Relaxed structures from a DFT study of Si2H6 adsorbed on Si(111), with one Cl on each top Si atom

They can include metastable forms and reference structures, such as a clean host or a free molecule. Learned potentials proposed many of the starting structures, and made any amorphous part.

A slab (Cl9H15Si56), relaxed in r2SCAN+rVV10 with the first 27 atoms held:
80
Lattice="11.531 0 0 -5.7655 9.9862 0 0 0 32" pbc="T T F"
H 1.921 1.11 5
H 5.765 1.11 5
H 9.609 1.11 5
H 0 4.439 5
H 3.843 4.439 5
H 7.687 4.439 5
H -1.922 7.767 5
H 1.921 7.767 5
H 5.765 7.767 5
Si 1.922 1.11 6.495
Si 5.766 1.11 6.495
Si 9.609 1.11 6.495
Si 0 4.438 6.495
Si 3.844 4.438 6.495
Si 7.687 4.438 6.495
Si -1.922 7.767 6.495
Si 1.922 7.767 6.495
Si 5.766 7.767 6.495
Si 0 0 7.28
Si 3.844 0 7.28
Si 7.687 0 7.28
Si -1.922 3.329 7.28
Si 1.922 3.329 7.28
Si 5.766 3.329 7.28
Si -3.844 6.657 7.28
Si 0 6.657 7.28
Si 3.844 6.657 7.28
Si 0 -0.001 9.628
Si 3.844 0 9.629
Si 7.688 -0.001 9.629
Si -1.922 3.328 9.628
Si 1.922 3.328 9.629
Si 5.765 3.329 9.629
Si -3.844 6.657 9.629
Si 0 6.657 9.628
Si 3.845 6.657 9.628
Si 0.001 2.218 10.414
Si 3.844 2.218 10.416
Si 7.688 2.218 10.414
Si -1.921 5.548 10.414
Si 1.924 5.548 10.413
Si 5.767 5.547 10.417
Si -3.843 8.876 10.416
Si 0.001 8.876 10.415
Si 3.845 8.876 10.416
Si 0 2.218 12.768
Si 3.843 2.218 12.772
Si 7.687 2.218 12.768
Si -1.923 5.549 12.769
Si 1.924 5.548 12.767
Si 5.766 5.547 12.773
Si -3.844 8.877 12.772
Si 0.001 8.876 12.771
Si 3.844 8.875 12.772
Si 1.921 1.11 13.543
Si 5.766 1.109 13.542
Si 9.609 1.108 13.538
Si 0.002 4.439 13.531
Si 3.844 4.437 13.542
Si 7.689 4.436 13.54
Si -1.921 7.767 13.541
Si 1.922 7.766 13.543
Si 5.767 7.766 13.543
Cl 1.915 1.113 15.605
Cl 5.769 1.108 15.604
Cl 9.608 1.109 15.6
Cl 0.015 4.441 15.595
Cl 3.844 4.437 15.604
Cl 7.699 4.429 15.603
Cl -1.918 7.763 15.602
Cl 1.92 7.761 15.605
Cl 5.769 7.765 15.605
H -2.109 5.625 17.898
H -0.112 2.361 17.968
H 9.178 2.219 18.848
H 0.118 5.813 18.803
Si -1.021 2.85 19.036
Si -1.213 5.182 18.995
H -0.477 2.417 20.349
H -1.779 5.656 20.284

A slab (Cl9H15Si56), relaxed in r2SCAN+rVV10 with the first 27 atoms held:
80
Lattice="11.531 0 0 -5.7655 9.9862 0 0 0 32" pbc="T T F"
H 1.921 1.11 5
H 5.765 1.11 5
H 9.609 1.11 5
H 0 4.439 5
H 3.843 4.439 5
H 7.687 4.439 5
H -1.922 7.767 5
H 1.921 7.767 5
H 5.765 7.767 5
Si 1.922 1.11 6.495
Si 5.766 1.11 6.495
Si 9.609 1.11 6.495
Si 0 4.438 6.495
Si 3.844 4.438 6.495
Si 7.687 4.438 6.495
Si -1.922 7.767 6.495
Si 1.922 7.767 6.495
Si 5.766 7.767 6.495
Si 0 0 7.28
Si 3.844 0 7.28
Si 7.687 0 7.28
Si -1.922 3.329 7.28
Si 1.922 3.329 7.28
Si 5.766 3.329 7.28
Si -3.844 6.657 7.28
Si 0 6.657 7.28
Si 3.844 6.657 7.28
Si 0 -0.001 9.629
Si 3.844 -0.001 9.629
Si 7.687 0 9.629
Si -1.923 3.329 9.629
Si 1.922 3.329 9.629
Si 5.766 3.329 9.629
Si 0 6.657 9.629
Si 3.844 6.657 9.629
Si 7.687 6.656 9.628
Si 0 2.219 10.413
Si 3.845 2.219 10.414
Si 7.688 2.219 10.418
Si -1.921 5.547 10.417
Si 1.923 5.548 10.416
Si 5.766 5.547 10.418
Si -3.843 8.874 10.413
Si 0.001 8.876 10.417
Si 3.844 8.876 10.416
Si -0.002 2.22 12.768
Si 3.845 2.22 12.769
Si 7.687 2.218 12.774
Si -1.922 5.548 12.773
Si 1.922 5.549 12.771
Si 5.766 5.547 12.775
Si -3.844 8.873 12.767
Si 0 8.876 12.773
Si 3.844 8.876 12.772
Si 1.921 1.107 13.529
Si 5.765 1.109 13.544
Si 9.61 1.108 13.543
Si 0.001 4.438 13.54
Si 3.843 4.438 13.543
Si 7.688 4.437 13.545
Si -1.922 7.767 13.543
Si 1.922 7.767 13.544
Si 5.766 7.767 13.544
Cl 1.922 1.095 15.591
Cl 5.76 1.111 15.606
Cl 9.622 1.109 15.605
Cl 0.006 4.434 15.602
Cl 3.839 4.432 15.606
Cl 7.691 4.436 15.607
Cl -1.924 7.768 15.605
Cl 1.924 7.766 15.605
Cl 5.769 7.774 15.606
H 3.631 2.18 17.951
H -0.128 2.452 17.982
H 0.634 0.233 18.541
Si 0.642 1.656 18.971
Si 2.832 2.454 19.172
H 2.818 3.921 19.407
H -0.04 1.756 20.287
H 3.498 1.798 20.327

A slab (Cl9H15Si56), relaxed in r2SCAN+rVV10 with the first 27 atoms held:
80
Lattice="11.531 0 0 -5.7655 9.9862 0 0 0 32" pbc="T T F"
H 1.921 1.11 5
H 5.765 1.11 5
H 9.609 1.11 5
H 0 4.439 5
H 3.843 4.439 5
H 7.687 4.439 5
H -1.922 7.767 5
H 1.921 7.767 5
H 5.765 7.767 5
Si 1.922 1.11 6.495
Si 5.766 1.11 6.495
Si 9.609 1.11 6.495
Si 0 4.438 6.495
Si 3.844 4.438 6.495
Si 7.687 4.438 6.495
Si -1.922 7.767 6.495
Si 1.922 7.767 6.495
Si 5.766 7.767 6.495
Si 0 0 7.28
Si 3.844 0 7.28
Si 7.687 0 7.28
Si -1.922 3.329 7.28
Si 1.922 3.329 7.28
Si 5.766 3.329 7.28
Si -3.844 6.657 7.28
Si 0 6.657 7.28
Si 3.844 6.657 7.28
Si 0 0 9.629
Si 7.687 0 9.629
Si -1.922 3.329 9.629
Si 1.922 3.328 9.628
Si 5.766 3.328 9.628
Si -3.843 6.657 9.628
Si 0 6.657 9.628
Si 3.844 6.658 9.628
Si -1.922 9.985 9.628
Si 0.001 2.219 10.416
Si 3.845 2.218 10.413
Si 7.688 2.219 10.416
Si -1.921 5.547 10.415
Si 1.923 5.548 10.414
Si 5.767 5.548 10.414
Si -3.844 8.876 10.416
Si 0 8.876 10.415
Si 3.844 8.876 10.415
Si 0 2.219 12.771
Si 3.844 2.216 12.767
Si 7.688 2.219 12.772
Si -1.922 5.548 12.771
Si 1.922 5.548 12.768
Si 5.767 5.548 12.768
Si -3.844 8.875 12.772
Si -0.001 8.877 12.77
Si 3.844 8.877 12.771
Si 1.923 1.108 13.54
Si 5.766 1.109 13.542
Si 9.61 1.109 13.542
Si 0.001 4.439 13.54
Si 3.845 4.436 13.531
Si 7.688 4.438 13.542
Si -1.921 7.766 13.542
Si 1.922 7.767 13.539
Si 5.765 7.766 13.542
Cl 1.928 1.113 15.602
Cl 5.763 1.111 15.604
Cl 9.613 1.109 15.604
Cl 0.01 4.444 15.602
Cl 3.857 4.434 15.595
Cl 7.689 4.438 15.604
Cl -1.919 7.766 15.604
Cl 1.921 7.763 15.601
Cl 5.761 7.762 15.604
H 1.723 3.274 17.917
H 3.746 6.514 17.974
H 3.946 3.065 18.826
H 1.514 6.687 18.873
Si 2.621 3.71 19.014
Si 2.841 6.04 19.05
H 2.049 3.247 20.304
H 3.402 6.466 20.357

A slab (Cl9H15Si56), relaxed in r2SCAN+rVV10 with the first 27 atoms held:
80
Lattice="11.531 0 0 -5.7655 9.9862 0 0 0 32" pbc="T T F"
H 1.921 1.11 5
H 5.765 1.11 5
H 9.609 1.11 5
H 0 4.439 5
H 3.843 4.439 5
H 7.687 4.439 5
H -1.922 7.767 5
H 1.921 7.767 5
H 5.765 7.767 5
Si 1.922 1.11 6.495
Si 5.766 1.11 6.495
Si 9.609 1.11 6.495
Si 0 4.438 6.495
Si 3.844 4.438 6.495
Si 7.687 4.438 6.495
Si -1.922 7.767 6.495
Si 1.922 7.767 6.495
Si 5.766 7.767 6.495
Si 0 0 7.28
Si 3.844 0 7.28
Si 7.687 0 7.28
Si -1.922 3.329 7.28
Si 1.922 3.329 7.28
Si 5.766 3.329 7.28
Si -3.844 6.657 7.28
Si 0 6.657 7.28
Si 3.844 6.657 7.28
Si 0.001 -0.001 9.629
Si 3.844 -0.001 9.629
Si 7.688 -0.001 9.629
Si -1.921 3.328 9.629
Si 1.922 3.329 9.629
Si 5.766 3.329 9.628
Si -3.842 6.657 9.628
Si 0 6.657 9.628
Si 3.844 6.657 9.628
Si 0.001 2.218 10.416
Si 3.845 2.219 10.414
Si 7.689 2.218 10.416
Si -1.92 5.547 10.416
Si 1.922 5.548 10.414
Si 5.767 5.548 10.413
Si -3.843 8.876 10.416
Si 0.001 8.875 10.415
Si 3.845 8.876 10.416
Si 0.001 2.218 12.772
Si 3.845 2.217 12.768
Si 7.689 2.218 12.771
Si -1.92 5.547 12.772
Si 1.922 5.548 12.768
Si 5.769 5.549 12.767
Si -3.842 8.875 12.772
Si 0.001 8.874 12.77
Si 3.845 8.876 12.772
Si 1.924 1.108 13.541
Si 5.767 1.107 13.539
Si 9.611 1.109 13.543
Si 0.003 4.437 13.543
Si 3.847 4.438 13.53
Si 7.689 4.438 13.541
Si -1.92 7.765 13.542
Si 1.924 7.766 13.542
Si 5.767 7.766 13.543
Cl 1.928 1.109 15.603
Cl 5.762 1.109 15.601
Cl 9.611 1.109 15.604
Cl 0.008 4.434 15.605
Cl 3.844 4.448 15.594
Cl 7.683 4.439 15.602
Cl -1.919 7.765 15.604
Cl 1.924 7.765 15.604
Cl 5.768 7.76 15.605
H 5.96 3.11 17.971
H 2.175 3.303 17.986
H 5.118 5.273 18.625
Si 5.165 3.834 18.993
Si 3.007 2.946 19.162
H 3.072 1.465 19.265
H 5.853 3.704 20.304
H 2.345 3.474 20.383

A slab (Cl9H15Si56), relaxed in r2SCAN+rVV10 with the first 27 atoms held:
80
Lattice="11.531 0 0 -5.7655 9.9862 0 0 0 32" pbc="T T F"
H 1.921 1.11 5
H 5.765 1.11 5
H 9.609 1.11 5
H 0 4.439 5
H 3.843 4.439 5
H 7.687 4.439 5
H -1.922 7.767 5
H 1.921 7.767 5
H 5.765 7.767 5
Si 1.922 1.11 6.495
Si 5.766 1.11 6.495
Si 9.609 1.11 6.495
Si 0 4.438 6.495
Si 3.844 4.438 6.495
Si 7.687 4.438 6.495
Si -1.922 7.767 6.495
Si 1.922 7.767 6.495
Si 5.766 7.767 6.495
Si 0 0 7.28
Si 3.844 0 7.28
Si 7.687 0 7.28
Si -1.922 3.329 7.28
Si 1.922 3.329 7.28
Si 5.766 3.329 7.28
Si -3.844 6.657 7.28
Si 0 6.657 7.28
Si 3.844 6.657 7.28
Si 0 0.007 9.631
Si 1.914 3.331 9.628
Si 5.768 3.318 9.627
Si 9.604 3.326 9.631
Si -3.843 6.657 9.627
Si 0 6.658 9.627
Si 3.851 6.664 9.628
Si -1.921 9.985 9.627
Si 1.928 9.982 9.631
Si -0.006 2.224 10.431
Si 3.836 2.22 10.403
Si 7.688 2.21 10.429
Si -1.922 5.546 10.413
Si 5.769 5.538 10.401
Si 1.929 5.554 10.402
Si -3.844 8.877 10.411
Si 0.002 8.876 10.414
Si 3.853 8.88 10.431
Si 5.77 5.535 12.749
Si -0.028 2.215 12.792
Si 3.831 2.221 12.754
Si 7.704 2.197 12.789
Si -1.922 5.549 12.769
Si 1.931 5.556 12.752
Si -3.843 8.877 12.765
Si 0 8.875 12.771
Si 3.855 8.905 12.792
Si 1.908 1.114 13.53
Si 5.749 1.113 13.525
Si 3.845 4.437 13.527
Si 7.691 4.423 13.527
Si 0.014 4.452 13.524
Si 5.772 7.747 13.519
Si -1.923 7.768 13.541
Si 1.936 7.776 13.527
Si 9.608 1.113 13.659
Cl 1.871 1.111 15.598
Cl 5.638 1.115 15.588
Cl 3.846 4.437 15.591
Cl 7.708 4.381 15.596
Cl 0.076 4.554 15.587
Cl 5.844 7.631 15.579
Cl -1.928 7.769 15.604
Cl 1.968 7.801 15.598
Si 9.625 1.097 16.03
H 10.583 0.059 16.462
H 8.27 0.777 16.524
H 10.054 2.42 16.528
H 4.147 7.975 18.267
Cl -4.774 9.121 18.761
H 9.886 0.201 19.268
Si 4.781 8.864 19.264
H 4.721 8.259 20.611

A slab (Cl9H15Si56), relaxed in r2SCAN+rVV10 with the first 27 atoms held:
80
Lattice="11.531 0 0 -5.7655 9.9862 0 0 0 32" pbc="T T F"
H 1.921 1.11 5
H 5.765 1.11 5
H 9.609 1.11 5
H 0 4.439 5
H 3.843 4.439 5
H 7.687 4.439 5
H -1.922 7.767 5
H 1.921 7.767 5
H 5.765 7.767 5
Si 1.922 1.11 6.495
Si 5.766 1.11 6.495
Si 9.609 1.11 6.495
Si 0 4.438 6.495
Si 3.844 4.438 6.495
Si 7.687 4.438 6.495
Si -1.922 7.767 6.495
Si 1.922 7.767 6.495
Si 5.766 7.767 6.495
Si 0 0 7.28
Si 3.844 0 7.28
Si 7.687 0 7.28
Si -1.922 3.329 7.28
Si 1.922 3.329 7.28
Si 5.766 3.329 7.28
Si -3.844 6.657 7.28
Si 0 6.657 7.28
Si 3.844 6.657 7.28
Si 3.834 0.002 9.628
Si -1.921 3.329 9.626
Si 1.921 3.329 9.627
Si 5.772 3.336 9.628
Si -3.844 6.664 9.631
Si 0 6.656 9.627
Si 3.849 6.654 9.631
Si 1.925 9.977 9.628
Si 5.76 9.982 9.631
Si 0 2.217 10.412
Si 3.85 2.225 10.4
Si 7.69 2.211 10.401
Si -1.922 5.548 10.412
Si 1.924 5.547 10.414
Si 5.773 5.552 10.432
Si -3.851 8.881 10.431
Si -0.007 8.878 10.4
Si 3.844 8.867 10.432
Si 3.853 2.228 12.749
Si -0.011 8.878 12.748
Si -0.002 2.219 12.768
Si 7.692 2.207 12.75
Si -1.922 5.547 12.767
Si 1.923 5.548 12.77
Si 5.776 5.575 12.793
Si -3.874 8.87 12.792
Si 3.862 8.852 12.794
Si 1.935 1.122 13.518
Si 5.767 1.108 13.523
Si 9.611 1.094 13.528
Si 0.001 4.438 13.539
Si 3.856 4.446 13.528
Si 7.693 4.42 13.525
Si -1.934 7.772 13.523
Si 1.904 7.771 13.527
Si 5.766 7.766 13.667
Cl 5.772 1.102 15.585
Cl 9.62 1.062 15.597
Cl 2.003 1.226 15.583
Cl 7.75 4.316 15.587
Cl 0.001 4.438 15.602
Cl 3.882 4.467 15.597
Cl -1.96 7.776 15.592
Cl 1.778 7.778 15.588
Si 5.768 7.771 16.04
H 6.726 6.755 16.519
H 4.406 7.455 16.516
H 6.173 9.113 16.507
H 3.965 1.359 18.246
H -3.04 9.256 18.22
Cl -0.194 8.972 18.628
Si 3.817 0.027 18.87
H 3.555 0.162 20.318
